Simulation summary

Task: estimate the r2SCAN+rVV10 result for a shorted capacitor of tetragonal (P4mm) BaTiO3 (001) on SrO-ended SrRuO3(001) and under SrO-ended SrVO3(001) (17 cation planes thick, ending in TiO2, cubic perovskite SrRuO3 and cubic perovskite SrVO3 strained to fit the film, abrupt single-domain model, polarized away from the top interface, at the interface that the polarization points away from) (remark: not checked against measurements).
Answer: Ti(film)–Sr(electrode) contacts per unit interface area 25.4 per nm², length of the shortest contact between titanium in the film and strontium in the electrode 3.41 Å, avg. contact length, film Ti to electrode Sr 3.41 Å, Ba(film)–Sr(electrode) contacts per unit interface area 6.4 per nm², length of the shortest contact between barium in the film and strontium in the electrode 3.92 Å and avg. contact length, film Ba to electrode Sr 3.92 Å